DFT results

Q: What does DD-RSH-CAM give for Ru in an interstitial position in gallium phosphide (remark: a lower state may be missing; this method missed its lab check on levels)?
A: The zero-phonon line for electron capture in charge state +1 is 1.38 eV, the Franck-Condon shift d_FC for capture of an electron by a center of charge +1 is 0.22 eV, the average phonon energy ⟨ħω⟩ for electron trapping at a defect of charge +1 is 28 meV, the lower bound on the HR factor for electron capture at charge +1 is 7.8, the classical electron capture barrier for charge state +1 is 1.50 eV and the PL peak position for radiative electron capture by the +1 charge state is 1.16 eV.

Q: What does r2SCAN with HSE06 band edges give for Se on O's site in alpha-Al2O3 in R-3c?
A: The zero-phonon line for electron capture in charge state +1 is 5.57 eV, the Franck-Condon shift d_FC for capture of an electron by a center of charge +1 is 1.15 eV, the average phonon energy ⟨ħω⟩ for electron trapping at a defect of charge +1 is 80 meV, the lower bound on the HR factor for electron capture at charge +1 is 14.3, the classical electron capture barrier for charge state +1 is 4.25 eV and the 300 K emission peak width (FWHM) for capture of a CBM electron by the +1 charge state is 0.75 eV.

Task: estimate the DFT-HSE06 result for Au replacing Mo in molybdenite (molybdenum disulfide) in P6_3/mmc.
Answer: zero-phonon line for electron capture in charge state 0 0.74 eV, Franck-Condon shift d_FC for capture of an electron by a center of charge 0 0.08 eV, average phonon energy ⟨ħω⟩ for electron trapping at a defect of charge 0 29 meV, lower bound on the HR factor for electron capture at charge 0 2.9, classical electron capture barrier for charge state 0 1.27 eV and PL peak position for radiative electron capture by the 0 charge state 0.65 eV

Task: estimate the DFT-HSE06 result for Ag in an interstitial position in diamond (carbon) (remark: a lower state may be missing; not converged with the cell's size; this method missed its lab check on levels).
Answer: zero-phonon line for electron capture in charge state +1 3.13 eV, Franck-Condon shift d_FC for capture of an electron by a center of charge +1 0.73 eV, average phonon energy ⟨ħω⟩ for electron trapping at a defect of charge +1 58 meV, lower bound on the HR factor for electron capture at charge +1 12.5, classical electron capture barrier for charge state +1 1.97 eV and PL peak position for radiative electron capture by the +1 charge state 2.40 eV

Q: What does DFT-HSE06 give for Ca replacing Sn in rutile tin dioxide in P4_2/mnm (remark: a charge may not be stable)?
A: The zero-phonon line for electron capture in charge state -1 is 1.77 eV, the Franck-Condon shift d_FC for capture of an electron by a center of charge -1 is 1.35 eV, the average phonon energy ⟨ħω⟩ for electron trapping at a defect of charge -1 is 49 meV, the lower bound on the HR factor for electron capture at charge -1 is 27.7 and the classical electron capture barrier for charge state -1 is 0.03 eV.

Q: What does DFT-HSE06 give for B in an interstitial position in zinc-blende aluminum phosphide (remark: a lower state may be missing; a charge may not be stable; this method missed its lab check on levels)?
A: The zero-phonon line for electron capture in charge state +2 is 1.67 eV, the Franck-Condon shift d_FC for capture of an electron by a center of charge +2 is 0.64 eV, the PL peak position for radiative electron capture by the +2 charge state is 1.02 eV and the 300 K emission peak width (FWHM) for capture of a CBM electron by the +2 charge state is 0.44 eV.

Q: What does r2SCAN with HSE06 band edges + a polaron self-interaction correction give for Ni replacing Pb in tetragonal lead titanate in P4mm (remark: this method missed its lab check on levels)?
A: The zero-phonon line for electron capture in charge state +1 is 2.06 eV, the Franck-Condon shift d_FC for capture of an electron by a center of charge +1 is 0.70 eV, the average phonon energy ⟨ħω⟩ for electron trapping at a defect of charge +1 is 64 meV, the lower bound on the HR factor for electron capture at charge +1 is 11.0, the classical electron capture barrier for charge state +1 is 0.66 eV and the 300 K emission peak width (FWHM) for capture of a CBM electron by the +1 charge state is 0.54 eV.

Task: estimate the DFT-HSE06 result for Cu in an interstitial position in HZO in P2_1 (ordered phase of the alloy) (remark: a lower state may be missing; the carriers may be the host's own; this method missed its lab check on levels).
Answer: zero-phonon line for electron capture in charge state +2 3.60 eV, Franck-Condon shift d_FC for capture of an electron by a center of charge +2 1.24 eV, average phonon energy ⟨ħω⟩ for electron trapping at a defect of charge +2 69 meV, lower bound on the HR factor for electron capture at charge +2 18.0, classical electron capture barrier for charge state +2 1.13 eV and PL peak position for radiative electron capture by the +2 charge state 2.36 eV

Task: estimate the DFT-HSE06 result for Zr on Mo's site in 2H-MoTe2 in P63/mmc.
Answer: ZPL energy for hole capture by the -2 charge state 0.65 eV, relaxation energy for hole capture in charge state -2 0.06 eV, luminescence band maximum for radiative capture of a hole by the defect with charge -2 0.59 eV and emission FWHM at room temperature for hole capture in charge state -2 0.13 eV

Task: estimate the DFT-HSE06 result for Fe in an interstitial position in boron carbide in Cm (remark: a lower state may be missing; this method missed its lab check on levels).
Answer: ZPL energy for hole capture by the 0 charge state 1.99 eV, relaxation energy for hole capture in charge state 0 0.40 eV, mean phonon energy E_ph for capture of a hole by the 0 charge state 69 meV, lower bound on the Huang–Rhys factor S for hole capture in charge state 0 5.8, classical barrier for nonradiative hole capture in charge state 0 1.55 eV and luminescence band maximum for radiative capture of a hole by the defect with charge 0 1.59 eV

Task: estimate the r2SCAN with HSE06 band edges result for Co replacing Al in aluminum arsenide (remark: this method missed its lab check on levels).
Answer: zero-phonon line for electron capture in charge state 0 1.46 eV, Franck-Condon shift d_FC for capture of an electron by a center of charge 0 0.17 eV, average phonon energy ⟨ħω⟩ for electron trapping at a defect of charge 0 38 meV, lower bound on the HR factor for electron capture at charge 0 4.5, classical electron capture barrier for charge state 0 2.42 eV and 300 K emission peak width (FWHM) for capture of a CBM electron by the 0 charge state 0.24 eV

Task: estimate the r2SCAN+rVV10 with HSE06 band edges result for Ag replacing W in 2H-tungsten diselenide in P6_3/mmc (remark: a lower state may be missing).
Answer: zero-phonon line for electron capture in charge state 0 0.81 eV, Franck-Condon shift d_FC for capture of an electron by a center of charge 0 0.08 eV and 300 K emission peak width (FWHM) for capture of a CBM electron by the 0 charge state 0.15 eV

Task: estimate the r2SCAN with HSE06 band edges result for As on Y's site in YAG (Y3Al5O12) in Ia-3d (remark: a charge may not be stable).
Answer: zero-phonon line for electron capture in charge state +1 4.59 eV, Franck-Condon shift d_FC for capture of an electron by a center of charge +1 1.22 eV, average phonon energy ⟨ħω⟩ for electron trapping at a defect of charge +1 72 meV, lower bound on the HR factor for electron capture at charge +1 17.0, classical electron capture barrier for charge state +1 2.34 eV and 300 K emission peak width (FWHM) for capture of a CBM electron by the +1 charge state 0.74 eV

Task: estimate the DD-RSH-CAM result for Ta replacing B in h-boron nitride in P6_3/mmc.
Answer: ZPL energy for hole capture by the 0 charge state 3.80 eV, relaxation energy for hole capture in charge state 0 0.52 eV, mean phonon energy E_ph for capture of a hole by the 0 charge state 118 meV, lower bound on the Huang–Rhys factor S for hole capture in charge state 0 4.4, classical barrier for nonradiative hole capture in charge state 0 5.17 eV and luminescence band maximum for radiative capture of a hole by the defect with charge 0 3.28 eV

Task: estimate the DFT-HSE06 result for Pd replacing In in bixbyite indium oxide in Ia-3 (site 8a, first coordination shell 6 × O, average site–O distance 2.18 Å).
Answer: ZPL energy for hole capture by the 0 charge state 2.27 eV, relaxation energy for hole capture in charge state 0 1.14 eV, mean phonon energy E_ph for capture of a hole by the 0 charge state 52 meV, lower bound on the Huang–Rhys factor S for hole capture in charge state 0 21.9, classical barrier for nonradiative hole capture in charge state 0 0.28 eV and luminescence band maximum for radiative capture of a hole by the defect with charge 0 1.12 eV

Q: What does DD-RSH-CAM give for Re replacing Zn in zinc telluride (remark: a charge may not be stable)?
A: The ZPL energy for hole capture by the -1 charge state is 2.33 eV, the relaxation energy for hole capture in charge state -1 is 0.17 eV, the mean phonon energy E_ph for capture of a hole by the -1 charge state is 18 meV, the lower bound on the Huang–Rhys factor S for hole capture in charge state -1 is 9.4, the classical barrier for nonradiative hole capture in charge state -1 is 6.87 eV and the luminescence band maximum for radiative capture of a hole by the defect with charge -1 is 2.16 eV.

Task: estimate the r2SCAN with HSE06 band edges result for Cr replacing C in 3C-silicon carbide in F-43m (remark: this method missed its lab check on levels).
Answer: zero-phonon line for electron capture in charge state +2 1.47 eV, Franck-Condon shift d_FC for capture of an electron by a center of charge +2 0.39 eV, average phonon energy ⟨ħω⟩ for electron trapping at a defect of charge +2 68 meV, lower bound on the HR factor for electron capture at charge +2 5.7, classical electron capture barrier for charge state +2 0.75 eV and 300 K emission peak width (FWHM) for capture of a CBM electron by the +2 charge state 0.41 eV

Task: estimate the r2SCAN with HSE06 band edges result for Ru replacing Zr in zirconia in P4_2/nmc.
Answer: zero-phonon line for electron capture in charge state +1 3.13 eV, Franck-Condon shift d_FC for capture of an electron by a center of charge +1 0.89 eV, average phonon energy ⟨ħω⟩ for electron trapping at a defect of charge +1 66 meV, lower bound on the HR factor for electron capture at charge +1 13.6, classical electron capture barrier for charge state +1 1.41 eV and 300 K emission peak width (FWHM) for capture of a CBM electron by the +1 charge state 0.62 eV

Task: estimate the r2SCAN with HSE06 band edges result for Zn in an interstitial position in cuprite (cuprous oxide) (remark: a lower state may be missing).
Answer: ZPL energy for hole capture by the 0 charge state 1.04 eV, relaxation energy for hole capture in charge state 0 0.08 eV and emission FWHM at room temperature for hole capture in charge state 0 0.15 eV

Task: estimate the DD-RSH-CAM result for Y replacing In in Al7InN8 in Cm (ordered phase of the alloy).
Answer: zero-phonon line for electron capture in charge state +1 4.38 eV, Franck-Condon shift d_FC for capture of an electron by a center of charge +1 0.83 eV, average phonon energy ⟨ħω⟩ for electron trapping at a defect of charge +1 70 meV, lower bound on the HR factor for electron capture at charge +1 11.7, classical electron capture barrier for charge state +1 3.83 eV and PL peak position for radiative electron capture by the +1 charge state 3.56 eV

Q: What does DD-RSH-CAM give for Cl in an interstitial position in rhombohedral aluminum fluoride (remark: a lower state may be missing; the guest may have taken a host atom's site; this method missed its lab check on levels)?
A: The ZPL energy for hole capture by the -1 charge state is 9.05 eV, the relaxation energy for hole capture in charge state -1 is 4.16 eV, the luminescence band maximum for radiative capture of a hole by the defect with charge -1 is 4.89 eV and the emission FWHM at room temperature for hole capture in charge state -1 is 1.18 eV.

Q: What does r2SCAN with HSE06 band edges give for Cl in an interstitial position in CuAu-ordered AlGaAs2 in P-4m2 (ordered phase of the alloy) (remark: a lower state may be missing)?
A: The zero-phonon line for electron capture in charge state 0 is 1.16 eV, the Franck-Condon shift d_FC for capture of an electron by a center of charge 0 is 1.19 eV, the average phonon energy ⟨ħω⟩ for electron trapping at a defect of charge 0 is 15 meV, the lower bound on the HR factor for electron capture at charge 0 is 77.6 and the classical electron capture barrier for charge state 0 is 0.00 eV.

Q: What does DD-RSH-CAM give for Cl in an interstitial position in anatase titanium dioxide (remark: a lower state may be missing; a charge may not be stable; this method missed its lab check on levels)?
A: The ZPL energy for hole capture by the -1 charge state is 3.09 eV, the relaxation energy for hole capture in charge state -1 is 1.58 eV, the mean phonon energy E_ph for capture of a hole by the -1 charge state is 55 meV, the lower bound on the Huang–Rhys factor S for hole capture in charge state -1 is 28.5, the classical barrier for nonradiative hole capture in charge state -1 is 0.36 eV and the luminescence band maximum for radiative capture of a hole by the defect with charge -1 is 1.51 eV.

Task: estimate the DFT-HSE06 result for Li replacing Ga in gallium nitride.
Answer: zero-phonon line for electron capture in charge state -1 2.14 eV, Franck-Condon shift d_FC for capture of an electron by a center of charge -1 0.65 eV, average phonon energy ⟨ħω⟩ for electron trapping at a defect of charge -1 56 meV, lower bound on the HR factor for electron capture at charge -1 11.6, classical electron capture barrier for charge state -1 0.85 eV and PL peak position for radiative electron capture by the -1 charge state 1.49 eV

Task: estimate the r2SCAN with HSE06 band edges result for Sn replacing Ta in B-tantalum pentoxide in C2/c (remark: this method missed its lab check on levels).
Answer: zero-phonon line for electron capture in charge state 0 3.81 eV, Franck-Condon shift d_FC for capture of an electron by a center of charge 0 1.49 eV, average phonon energy ⟨ħω⟩ for electron trapping at a defect of charge 0 51 meV, lower bound on the HR factor for electron capture at charge 0 29.3, classical electron capture barrier for charge state 0 0.90 eV and 300 K emission peak width (FWHM) for capture of a CBM electron by the 0 charge state 0.75 eV

Q: What does DFT-HSE06 give for Mo on Y's site in rhombohedral YOF in R-3m?
A: The zero-phonon line for electron capture in charge state +2 is 3.97 eV, the Franck-Condon shift d_FC for capture of an electron by a center of charge +2 is 1.40 eV, the average phonon energy ⟨ħω⟩ for electron trapping at a defect of charge +2 is 80 meV, the lower bound on the HR factor for electron capture at charge +2 is 17.4, the classical electron capture barrier for charge state +2 is 1.18 eV and the PL peak position for radiative electron capture by the +2 charge state is 2.57 eV.

Task: estimate the DFT-HSE06 result for Ir replacing Ga in beta-gallium oxide (at the 4i position with 6 O nearest neighbours at 2.00 Å on average).
Answer: ZPL energy for hole capture by the 0 charge state 2.31 eV, relaxation energy for hole capture in charge state 0 0.73 eV, mean phonon energy E_ph for capture of a hole by the 0 charge state 79 meV, lower bound on the Huang–Rhys factor S for hole capture in charge state 0 9.3, classical barrier for nonradiative hole capture in charge state 0 0.86 eV and luminescence band maximum for radiative capture of a hole by the defect with charge 0 1.58 eV

Q: What does DD-RSH-CAM give for Cr replacing Te in paratellurite (tellurium dioxide) (remark: this method missed its lab check on levels)?
A: The ZPL energy for hole capture by the -2 charge state is 3.09 eV, the relaxation energy for hole capture in charge state -2 is 1.53 eV, the mean phonon energy E_ph for capture of a hole by the -2 charge state is 63 meV, the lower bound on the Huang–Rhys factor S for hole capture in charge state -2 is 24.5, the classical barrier for nonradiative hole capture in charge state -2 is 0.40 eV and the luminescence band maximum for radiative capture of a hole by the defect with charge -2 is 1.56 eV.

Q: What does DD-RSH-CAM give for Ru replacing Hf in m-hafnium oxide?
A: The zero-phonon line for electron capture in charge state 0 is 3.52 eV, the Franck-Condon shift d_FC for capture of an electron by a center of charge 0 is 0.94 eV, the average phonon energy ⟨ħω⟩ for electron trapping at a defect of charge 0 is 79 meV, the lower bound on the HR factor for electron capture at charge 0 is 11.8, the classical electron capture barrier for charge state 0 is 1.77 eV and the PL peak position for radiative electron capture by the 0 charge state is 2.58 eV.

Task: estimate the DFT-HSE06 result for Mn in an interstitial position in zinc-blende GeSi in F-43m (remark: a lower state may be missing; this method missed its lab check on levels).
Answer: zero-phonon line for electron capture in charge state +2 0.71 eV, Franck-Condon shift d_FC for capture of an electron by a center of charge +2 0.10 eV, average phonon energy ⟨ħω⟩ for electron trapping at a defect of charge +2 33 meV, lower bound on the HR factor for electron capture at charge +2 3.0, classical electron capture barrier for charge state +2 0.93 eV and PL peak position for radiative electron capture by the +2 charge state 0.61 eV

Q: What does DFT-HSE06 give for Ta in an interstitial position in gallium arsenide (remark: a lower state may be missing; this method missed its lab check on levels)?
A: The ZPL energy for hole capture by the +1 charge state is 0.90 eV, the relaxation energy for hole capture in charge state +1 is 0.22 eV, the mean phonon energy E_ph for capture of a hole by the +1 charge state is 24 meV, the lower bound on the Huang–Rhys factor S for hole capture in charge state +1 is 9.4, the classical barrier for nonradiative hole capture in charge state +1 is 0.52 eV and the luminescence band maximum for radiative capture of a hole by the defect with charge +1 is 0.68 eV.

Task: estimate the DD-RSH-CAM result for Zn in an interstitial position in wurtzite cadmium sulfide (remark: a lower state may be missing; a charge may not be stable; this method missed its lab check on levels).
Answer: ZPL energy for hole capture by the +1 charge state 2.29 eV, relaxation energy for hole capture in charge state +1 0.69 eV, mean phonon energy E_ph for capture of a hole by the +1 charge state 28 meV, lower bound on the Huang–Rhys factor S for hole capture in charge state +1 24.7, classical barrier for nonradiative hole capture in charge state +1 0.94 eV and luminescence band maximum for radiative capture of a hole by the defect with charge +1 1.60 eV